Calculated properties

| crystal | symmetry | theory | density of states within about 0.4 eV of the Fermi level [states/eV per atom] |
|---|---|---|---|
| BaCa5 | C2/m | DFT (PBE) | 1.304 |